Computed values

When Cd4HgS5 (space group Imm2) is calculated with HSE06, the a-axis lattice constant is 4.171 Å, the b lattice parameter is 20.85 Å, the c-axis length is 5.898 Å, the D_calc is 5.247 g/cc, the ⟨d_NN⟩ is 2.552 Å and the minimum distance between any two atoms is 2.550 Å. In the lab, Cd4HgS5 (phase not stated) shows a density of 5.492 g/cm³ (orthorhombic, X-ray density from lattice parameters).

We ran HSE06 on a neutral scandium antisite on the palladium site (Sc_Pd) in GaNiPdSc (space group F4̄3m) (32-atom cell) and found that its electronic DOS in a window of about ±0.4 eV centered on the Fermi energy is 0.453 states/eV per atom.

We ran r²SCAN on a substitutional iodine impurity at the sulfur site (I_S) (site 2 of 2) in Ag₃RbS₂ (space group C2/m) (1 in 12) and found that its calculated maximum gap around the Fermi energy is 0.569 eV and its calculated occupied-unoccupied gap is 0.000 eV.

When boron incorporated on the copper sublattice in tetragonal Cu2SrO2 (space group I4_1/amd) (1 out of 12) is calculated with r2SCAN+D3(BJ), the energy of substitution is -0.49 eV.

When a neutral zirconium antisite on the indium site (Zr_In) in CInZr₂ (space group R3̄m) (52-atom cell, from the pure elements) is calculated with PBEsol, the formation energy E_f is 1.45 eV.

When MgZn2CdO4 (space group Pmmm) is calculated with MS-B86bl, the atomic volume is 10.9 A^3/atom.

We ran r2SCAN+rVV10 on Se₅Sr₂Te (space group Cmm2) and found that its atomic volume is 26.6 A^3/atom.

When the (100) surface plane of B₂C₂Ca (space group I4/mcm) (8.0 Å film) is calculated with PET-OMAD-S (machine-learned potential), the surface energy σ is 2.75 J m-2.